Computed values

hexagonal NNaSn (P63mc) was studied in optB86b-vdW, where its calculated Eg^dir equals 1.35 eV.
BaZrN2 (P4/nmm) was studied in r2SCAN, where its ion-clamped dielectric constant (r²SCAN) equals 6.78.
Within r2SCAN, orthorhombic SmMnO3 (samarium manganite) (Pnma) is found to have a mass per unit volume of 7.18 g cm⁻³ and an energy relative to competing phases of -54 meV/atom.
monoclinic BInO2 (P21) was studied in optB86b-vdW, where its ΔHf equals -1.85 eV/atom.
Within r2SCAN, tetragonal Ga3SnSr (I4mm) is found to have a ΔHf of -0.39 eV/atom.
orthorhombic Ca2MgSi2Sr (Pmc21) was studied in r2SCAN+rVV10, averaged at 300 K, where its average hole effective mass equals 0.45 m0.
monoclinic Li2Mg2O6Te (C2/m) was studied in r2SCAN, of the electrons alone, where its refractive index (RI) equals 1.736 and its n_max − n_min equals 0.116.
RaBaCu4As4 (P4/mmm) was studied in r2SCAN, where its net spin moment equals 0.00 μ_B/atom.